DFT results

At the r²SCAN level, Rb2LiAsO4 (Cmc21) shows a Rb 4p orbital occupancy per atom of 6.0, an occupied Rb 4p band centre relative to the VBM of -8.94 eV, an As 4s orbital occupancy per atom of 0.5, an occupied As 4s band centre relative to the VBM of -7.24 eV, an As 4p orbital occupancy per atom of 1.2 and an occupied As 4p band centre relative to the VBM of -3.81 eV.